Calculated properties

[GGA-PBE] Sm10FeCd3 (P63/mmc): formation energy = -0.15 eV/atom
[r²SCAN] IrCu6Al (R-3m), -2% biaxial strain in the (0001) plane: lattice constant a = 4.010 Å, lattice constant c = 20.54 Å, density = 10.45 g/cm³, mean distance to the nearest neighbour = 2.452 Å, shortest distance from Ir to its first shell of neighbours = 2.499 Å, longest distance from Ir to its first shell of neighbours = 2.863 Å
[r²SCAN] VSi3C4 (P3m1), on the lattice of ZrSi3C4: largest spin moment on one atom = 0.830 μB
[HSE] BeGeF4 (Pnma): computed band gap = 6.64 eV
[LAK] BaCaHf2O6 (P4/mmm) (remark: doubtful): hole mass (harmonic mean over directions) = 1.312 m_e
[GGA-PBE] indium sulfide, 2D sheet: mean in-plane Young's modulus of the sheet = 80.31 N/m
[GGA-PBEsol] PdRuSi (P-62m), -1% biaxial strain in the (0001) plane: lattice constant a = 6.171 Å, lattice constant c = 3.721 Å, density = 9.562 g/cm³, mean distance to the nearest neighbour = 2.386 Å, shortest distance from Ru to its first shell of neighbours = 2.325 Å, longest distance from Ru to its first shell of neighbours = 2.448 Å
[PET-OMat-S (machine-learned potential)] TaWMo2P4 (Amm2), +2% biaxial strain in the (001) plane: energy relative to the unstrained cell = 16.01 meV/atom, mean in-plane stress, positive in tension = 8.270 GPa